Simulation summary

We ran PBEsol on HSE06 geometries on an O vacancy (charge +2; 1.9 Å into the amorphous ZrO2 from the interface; nearest its centre are O at 0.8 Å, Zr at 2.1 Å and Zr at 2.2 Å) in a stack of amorphous ZrO2 film on amorphous Al2O3 (remark: atoms' shifts narrowly missed their lab check; one small model of the interface; includes a wider rearrangement of the stack; atoms move off their sites; the defect has rebonded away from its first site) and found that its defect-induced O 1s BE shift in the initial-state approximation (one atom, 2.8 Å from the defect center) is 0.41 eV, its defect-induced initial-state O 1s binding-energy shift for one atom 3.0 Å from the defect center (lower-valued of 2 site types at that distance) is 0.27 eV, its defect-induced initial-state O 1s binding-energy shift for one atom 3.0 Å from the defect center (higher-valued of 2 site types at that distance) is 0.44 eV, its defect-induced O 1s BE shift in the initial-state approximation (one atom, 3.1 Å from the defect center) is 0.45 eV, its defect-induced O 1s BE shift in the initial-state approximation (one atom, 3.2 Å from the defect center) is 0.44 eV and its defect-induced O 1s BE shift in the initial-state approximation (one atom, 3.3 Å from the defect center) is 0.33 eV.

We ran PBEsol on HSE06 geometries on interstitial H (charge +1; 5.3 Å into the amorphous Al2O3 from the interface at the N face (000-1) of GaN; nearest its centre are H at 0.0 Å, O at 1.0 Å and O at 1.7 Å) in a stack of Al2O3 on (0001)-oriented GaN (remark: atoms' shifts narrowly missed their lab check; one small model of the interface; the glass has partly ordered; includes a wider rearrangement of the stack) and found that its defect-induced O 1s BE shift in the initial-state approximation (one atom, 3.2 Å from the defect center) is 0.08 eV, its defect-induced initial-state O 1s binding-energy shift for one atom 3.3 Å from the defect center (lower-valued of 2 site types at that distance) is 0.25 eV, its defect-induced initial-state O 1s binding-energy shift for one atom 3.3 Å from the defect center (higher-valued of 2 site types at that distance) is 0.35 eV and its defect-induced Al 2p BE shift in the initial-state approximation (one atom, 3.4 Å from the defect center) is 0.22 eV.

When interstitial H (charge +1; 6.8 Å into the amorphous InGaZnO4 from the interface; nearest its centre are H at 0.0 Å, O at 1.0 Å and O at 2.1 Å) in a stack of amorphous HfO2 film on amorphous InGaZnO4 is calculated with PBEsol on HSE06 geometries (remark: atoms' shifts narrowly missed their lab check; one small model of the interface), the defect-induced initial-state O 1s binding-energy shift for one atom 2.8 Å from the defect center (higher-valued of 2 site types at that distance) is 0.13 eV, the defect-induced O 1s BE shift in the initial-state approximation (one atom, 2.9 Å from the defect center) is 0.32 eV, the defect-induced Ga 2p BE shift in the initial-state approximation (one atom, 2.9 Å from the defect center) is 0.10 eV, the defect-induced In 3d BE shift in the initial-state approximation (one atom, 3.2 Å from the defect center) is 0.08 eV, the defect-induced Ga 2p BE shift in the initial-state approximation (one atom, 3.3 Å from the defect center) is 0.41 eV and the defect-induced Zn 2p BE shift in the initial-state approximation (one atom, 3.4 Å from the defect center) is 0.08 eV.

We ran PBEsol on HSE06 geometries on an O vacancy with added N (charge +3; 0.6 Å into the amorphous SiO2 from the interface; nearest its centre are N at 0.0 Å, O at 1.2 Å and Si at 1.9 Å) in a stack of m-phase HfO2(001) on an amorphous SiO2 layer (remark: atoms' shifts narrowly missed their lab check; one small model of the interface; includes a wider rearrangement of the stack; atoms move off their sites; the atoms were relaxed in a higher electronic state) and found that its defect-induced O 1s BE shift in the initial-state approximation (one atom, 2.8 Å from the defect center) is 1.16 eV, its defect-induced initial-state O 1s binding-energy shift for one atom 3.0 Å from the defect center (lower-valued of 2 site types at that distance) is 1.05 eV, its defect-induced initial-state O 1s binding-energy shift for one atom 3.0 Å from the defect center (higher-valued of 2 site types at that distance) is 1.21 eV, its defect-induced O 1s BE shift in the initial-state approximation (one atom, 3.1 Å from the defect center) is 1.17 eV, its defect-induced initial-state O 1s binding-energy shift for one atom 3.2 Å from the defect center (lower-valued of 2 site types at that distance) is 1.06 eV and its defect-induced initial-state O 1s binding-energy shift for one atom 3.2 Å from the defect center (higher-valued of 2 site types at that distance) is 1.50 eV.

We ran PBEsol on r2SCAN geometries on N on O's site (1.0 Å outside the electrode's outer plane; nearest its centre are N at 0.0 Å, Al at 1.9 Å and Mo at 2.0 Å) in a stack of sandwich of non-crystalline Al2O3 between molybdenum (110) slabs enriched in oxygen by 6.2 atoms per nm² (remark: atoms' shifts narrowly missed their lab check; one small model of the interface; the stack has a lower, rebuilt form; includes a wider rearrangement of the stack; atoms move off their sites) and found that its defect-induced initial-state O 1s binding-energy shift for one atom 2.6 Å from the defect center (higher-valued of 2 site types at that distance) is -0.15 eV, its defect-induced O 1s BE shift in the initial-state approximation (one atom, 2.8 Å from the defect center) is -0.08 eV, its defect-induced Al 2p BE shift in the initial-state approximation (one atom, 2.9 Å from the defect center) is -0.03 eV, its defect-induced Mo 3d BE shift in the initial-state approximation (one atom, 3.1 Å from the defect center) is -0.24 eV, its defect-induced Mo 3d BE shift in the initial-state approximation (one atom, 3.3 Å from the defect center) is 0.01 eV and its defect-induced initial-state O 1s binding-energy shift for one atom 3.5 Å from the defect center (lower-valued of 2 site types at that distance) is -0.29 eV.

We ran PBEsol on HSE06 geometries on an O vacancy with added 2 H (charge +2; 0.4 Å into the amorphous In3GaZn2O8 from the interface; nearest its centre are H at 1.3 Å, O at 1.8 Å and Ga at 1.9 Å) in a stack of amorphous HfO2 film on amorphous In3GaZn2O8 (remark: atoms' shifts narrowly missed their lab check; one small model of the interface) and found that its defect-induced O 1s BE shift in the initial-state approximation (one atom, 4.9 Å from the defect center) is 0.39 eV.

We ran PBEsol on HSE06 geometries on a Si dangling bond (backed by two Si and one O) with Al in place of the Si (charge 0; 0.7 Å into the Si from the Si/SiO2 interface at the channel's upper face; nearest its centre are Al at 0.0 Å, O at 1.7 Å and Si at 2.4 Å) in a stack of HfO2 on SiO2/Si(001) (remark: atoms' shifts narrowly missed their lab check; one small model of the interface) and found that its defect-induced O 1s BE shift in the initial-state approximation (one atom, 1.7 Å from the defect center) is -0.59 eV, its defect-induced Si 2p XPS binding energy shift in the initial-state approximation, averaged over 2 atoms located 2.4 Å from the center of the defect is -0.15 eV, its defect-induced O 1s BE shift in the initial-state approximation (one atom, 3.0 Å from the defect center) is 0.28 eV, its defect-induced Si 2p BE shift in the initial-state approximation (one atom, 3.1 Å from the defect center) is -0.27 eV, its defect-induced O 1s BE shift in the initial-state approximation (one atom, 3.4 Å from the defect center) is 0.13 eV and its defect-induced Si 2p BE shift in the initial-state approximation (one atom, 3.4 Å from the defect center) is 0.08 eV.

When an O vacancy (charge 0; 3.1 Å into the amorphous HfO2 from the interface; nearest its centre are Zn at 1.7 Å, Hf at 2.1 Å and Hf at 2.1 Å) in a stack of amorphous HfO2 film on amorphous InGaZn4O7 is calculated with PBEsol on HSE06 geometries (remark: atoms' shifts narrowly missed their lab check; one small model of the interface; includes a wider rearrangement of the stack), the defect-induced initial-state O 1s binding-energy shift for one atom 3.3 Å from the defect center (higher-valued of 2 site types at that distance) is 0.16 eV, the defect-induced initial-state O 1s binding-energy shift for one atom 3.7 Å from the defect center (3rd highest value among 3 site types at that distance) is -0.25 eV, the defect-induced chemical shift of the oxygen 1s binding energy (initial state, one atom, 2nd highest value among 3 environments at 3.7 Å from the defect centre) is 0.04 eV and the defect-induced ΔE_B(O 1s) (initial state, one atom 3.7 Å from the defect center, highest of 3 distinct values there) is 0.29 eV.

When interstitial O (charge 0; 0.7 Å into the Si from the interface; nearest its centre are O at 0.0 Å, Si at 1.6 Å and Si at 1.6 Å) in a stack of SiO2 on Si(110) is calculated with PBEsol on HSE06 geometries (remark: atoms' shifts narrowly missed their lab check; one small model of the interface), the defect-induced initial-state O 1s binding-energy shift for one atom 3.8 Å from the defect center (higher-valued of 2 site types at that distance) is 0.08 eV, the defect-induced Si 2p BE shift in the initial-state approximation (one atom, 3.8 Å from the defect center) is 0.05 eV and the defect-induced Si 2p BE shift in the initial-state approximation (one atom, 4.1 Å from the defect center) is -0.01 eV.

When an O vacancy (charge 0; at the interface; nearest its centre are Hf at 2.1 Å, Al at 2.2 Å and Zr at 2.2 Å) in a stack of (100)-oriented orthorhombic Hf0.5Zr0.5O2 on amorphous Al2O3 is calculated with PBEsol on HSE06 geometries (remark: atoms' shifts narrowly missed their lab check; one small model of the interface; the alloy is an ordered stand-in), the defect-induced O 1s BE shift in the initial-state approximation (one atom, 3.2 Å from the defect center) is 0.02 eV, the defect-induced O 1s XPS binding energy shift in the initial-state approximation, averaged over 2 atoms located 3.4 Å from the center of the defect is -0.05 eV and the defect-induced O 1s BE shift in the initial-state approximation (one atom, 3.5 Å from the defect center) is 0.00 eV.

We ran PBEsol on HSE06 geometries on an O vacancy (charge +2; 1.1 Å into the amorphous In3GaZn2O8 from the interface; nearest its centre are O at 2.1 Å, Zn at 2.2 Å and In at 2.2 Å) in a stack of amorphous Al2O3 film on amorphous In3GaZn2O8 (remark: atoms' shifts narrowly missed their lab check; one small model of the interface; includes a wider rearrangement of the stack) and found that its defect-induced initial-state O 1s binding-energy shift for one atom 3.0 Å from the defect center (lower-valued of 2 site types at that distance) is 0.25 eV, its defect-induced initial-state O 1s binding-energy shift for one atom 3.0 Å from the defect center (higher-valued of 2 site types at that distance) is 0.45 eV, its defect-induced initial-state O 1s binding-energy shift for one atom 3.1 Å from the defect center (lower-valued of 2 site types at that distance) is 0.46 eV, its defect-induced initial-state O 1s binding-energy shift for one atom 3.1 Å from the defect center (higher-valued of 2 site types at that distance) is 0.86 eV, its defect-induced Al 2p BE shift in the initial-state approximation (one atom, 3.1 Å from the defect center) is 0.38 eV and its defect-induced O 1s BE shift in the initial-state approximation (one atom, 3.2 Å from the defect center) is 0.54 eV.

We ran PBEsol on HSE06 geometries on a Ga dangling bond (backed by three N) with added F (charge 0; 0.2 Å into the Al0.25Ga0.75N from the interface at the metal face (0001) of Al0.25Ga0.75N; nearest its centre are F at 1.0 Å, Ga at 1.0 Å and N at 2.0 Å) in a stack of Al0.25Ga0.75N with SiO2 films on its polar faces (remark: atoms' shifts narrowly missed their lab check; one small model of the interface) and found that its defect-induced O 1s BE shift in the initial-state approximation (one atom, 2.9 Å from the defect center) is -0.14 eV, its defect-induced N 1s BE shift in the initial-state approximation (one atom, 3.0 Å from the defect center) is -0.37 eV, its defect-induced O 1s BE shift in the initial-state approximation (one atom, 3.3 Å from the defect center) is -0.09 eV, its defect-induced Ga 2p BE shift in the initial-state approximation (one atom, 3.3 Å from the defect center) is -0.06 eV, its defect-induced Ga 2p BE shift in the initial-state approximation (one atom, 3.4 Å from the defect center) is 0.02 eV and its defect-induced O 1s BE shift in the initial-state approximation (one atom, 3.5 Å from the defect center) is -0.15 eV.

We ran PBEsol on HSE06 geometries on an O vacancy with added N (charge +5; 1.4 Å into the amorphous SiO2 from the interface; nearest its centre are N at 0.0 Å, O at 1.2 Å and O at 1.3 Å) in a stack of (100)-oriented orthorhombic Hf0.5Zr0.5O2 on amorphous SiO2 (remark: atoms' shifts narrowly missed their lab check; one small model of the interface; the alloy is an ordered stand-in; includes a wider rearrangement of the stack; atoms move off their sites) and found that its defect-induced initial-state O 1s binding-energy shift for one atom 3.4 Å from the defect center (higher-valued of 2 site types at that distance) is 1.41 eV, its defect-induced initial-state Si 2p binding-energy shift for one atom 3.6 Å from the defect center (lower-valued of 2 site types at that distance) is 1.14 eV, its defect-induced initial-state Si 2p binding-energy shift for one atom 3.6 Å from the defect center (higher-valued of 2 site types at that distance) is 1.33 eV and its defect-induced O 1s BE shift in the initial-state approximation (one atom, 3.7 Å from the defect center) is 1.20 eV.

We ran PBEsol on HSE06 geometries on W on Ga's site with added H (charge +4; 6.7 Å into the amorphous InGaZnO4 from the interface; nearest its centre are O at 1.0 Å, H at 1.9 Å and W at 1.9 Å) in a stack of amorphous Al2O3 film on amorphous InGaZnO4 (remark: atoms' shifts narrowly missed their lab check; one small model of the interface; includes a wider rearrangement of the stack) and found that its defect-induced O 1s BE shift in the initial-state approximation (one atom, 2.8 Å from the defect center) is 1.40 eV, its defect-induced O 1s BE shift in the initial-state approximation (one atom, 2.9 Å from the defect center) is 0.37 eV, its defect-induced O 1s BE shift in the initial-state approximation (one atom, 3.3 Å from the defect center) is 0.67 eV, its defect-induced O 1s BE shift in the initial-state approximation (one atom, 3.5 Å from the defect center) is 0.91 eV, its defect-induced O 1s BE shift in the initial-state approximation (one atom, 3.6 Å from the defect center) is 0.25 eV and its defect-induced In 3d BE shift in the initial-state approximation (one atom, 3.9 Å from the defect center) is 0.63 eV.

When an O vacancy (4.4 Å into the monoclinic HfO2(010) from the electrode's outer plane; nearest its centre are O at 2.0 Å, Hf at 2.3 Å and Hf at 2.4 Å) in a stack of monoclinic HfO2(010) between W(110) electrodes is calculated with PBEsol on r2SCAN geometries (remark: atoms' shifts narrowly missed their lab check; one small model of the interface; a lower structure may be missing), the defect-induced initial-state O 1s binding-energy shift for one atom 2.8 Å from the defect center (lower-valued of 2 site types at that distance) is 0.17 eV, the defect-induced initial-state O 1s binding-energy shift for one atom 2.8 Å from the defect center (higher-valued of 2 site types at that distance) is 0.28 eV, the defect-induced initial-state O 1s binding-energy shift for one atom 3.0 Å from the defect center (lower-valued of 2 site types at that distance) is 0.05 eV, the defect-induced initial-state O 1s binding-energy shift for one atom 3.0 Å from the defect center (higher-valued of 2 site types at that distance) is 0.16 eV, the defect-induced initial-state O 1s binding-energy shift for one atom 3.3 Å from the defect center (lower-valued of 2 site types at that distance) is 0.01 eV and the defect-induced initial-state O 1s binding-energy shift for one atom 3.3 Å from the defect center (higher-valued of 2 site types at that distance) is 0.11 eV.

We ran PBEsol on HSE06 geometries on an O vacancy (charge 0; 2.7 Å into the amorphous SiO2 from the interface; nearest its centre are Si at 1.2 Å, Si at 1.5 Å and O at 2.1 Å) in a stack of SiO2 on Si0.5Ge0.5(001) strained to Si (remark: atoms' shifts narrowly missed their lab check; one small model of the interface; the alloy is an ordered stand-in) and found that its defect-induced initial-state O 1s binding-energy shift for one atom 3.8 Å from the defect center (lower-valued of 2 site types at that distance) is -0.05 eV, its defect-induced initial-state O 1s binding-energy shift for one atom 3.8 Å from the defect center (higher-valued of 2 site types at that distance) is 0.04 eV, its defect-induced Si 2p BE shift in the initial-state approximation (one atom, 3.8 Å from the defect center) is 0.03 eV and its defect-induced Si 2p XPS binding energy shift in the initial-state approximation, averaged over 2 atoms located 3.9 Å from the center of the defect is 0.01 eV.